First-principles data

Within HISS, interstitial H near the interface of h-BN on monolayer MoS2 (3.6 Å into the h-BN from interface 2, bonded to 1 N at charge +1, bonded to 2 B at charge -1) (remark: one site in one model; shallow levels aren't counted; includes a wider rearrangement of the stack) is found to have a stable charge across the gap of monolayer MoS2 of 1 e.
Within ωB97M-V//r²SCAN+rVV10, the reaction N-SiH3* + H → N-SiH2* + H2 (hydrogen abstraction by a radical; following N-H* + SiH3(NiPr2) → N-SiH3* + HNiPr2; the grafted Si is bonded to one NH of the surface) on NH2/NH-terminated β-Si3N4(0001) (6.0 NH2 nm⁻², 6.0 NH nm⁻²) (surface cell area 1.50 nm²) (remark: not checked against measurements; no saddle was found) is found to have an overall barrier (largest rise from any state to a later one, desorption included) of 0.05 eV.
Within r²SCAN+rVV10//rev-vdW-DF2, atomic Al on Al-precovered Ir(111) (11.6 Al/nm²) (1.03 nm² surface supercell) (remark: the same calculation in rev-vdW-DF2 missed its lab check on clean surfaces; the surface itself rearranges; the layer rearranges into a higher form than its reference, and a lower one may exist; the search may have missed a lower arrangement of the layer) is found to have a formation energy (against Al(s)) of -0.63 eV and a change in adsorption energy from the clean surface (positive if weaker) of 0.66 eV.
the gas-phase reaction Rh(acac)3 → Rh(acac)2(CH3) + CH3C(O)CHCO (acac: acetylacetonate) was studied in ωB97M-V//PBE0-D3(BJ) (remark: not checked against measurements), where its reaction enthalpy at 298 K equals 198.2 kJ/mol.
RP-structured Sr3Zr2O7 ((001) film at +2% biaxial strain, space group Cmc21, the ideal Ruddlesden-Popper cell's axes a ≤ b) was studied in PBEsol on r²SCAN+rVV10 geometries (remark: not checked against measurements), where its mean Born effective charge of O along a equals -2.68 e, its mean Born effective charge of O along b equals -2.68 e and its mean Born effective charge of O along c equals -2.65 e.
An O atom (neighbours Ga at 1.85 Å (which has 4 O), Zn at 1.94 Å (5 O), In at 2.13 Å (6 O)) in amorphous InGaZnO4 of low density (5.53 g/cm³) (defect-free, quenched sample 1, 1 eV broadening, energy scale calibrated to ZnO's measured peak) was studied in r²SCAN with a full core hole (remark: not checked against measurements; a learned potential made the glass), where its peak cross-section of the O K-edge absorption (1st of 2 peaks) equals 0.89 Mb and its peak cross-section of the O K-edge absorption (2nd of 2 peaks) equals 0.86 Mb.
Within harmonic transition-state theory on r²SCAN+rVV10//rev-vdW-DF2, Al(CH3)3I* dissociation to Al(CH3)3* + I* on the (110) face of the γ phase of TiAl, Al-terminated (remark: the same calculation in rev-vdW-DF2 missed its lab check on barriers; only an estimate, as no saddle converged; the slab's lower magnetic state isn't used) is found to have a log10 of the forward rate constant in s⁻¹ (200 °C) of 10.3, a log10 of the forward rate constant in s⁻¹ (300 °C) of 10.9, a log10 of the forward rate constant in s⁻¹ (400 °C) of 11.4 and a log10 of the backward rate constant in s⁻¹ (300 °C, per site at unit coverages) of 7.2.
A Mn-for-Si substitution (Mn_{Si}) in 4H-SiC (4H polytype, charge -1, spin 2, on the quasi-cubic site of Si, about Cs symmetry, nucleus: Si with 4 C at 1.87 to 1.91 Å, 3.1 Å from the atom with the most spin, mean of 3 alike) was studied in PBEsol on HSE06 geometries, where its net spin on the atom (in its Voronoi cell) equals 0.025 electrons.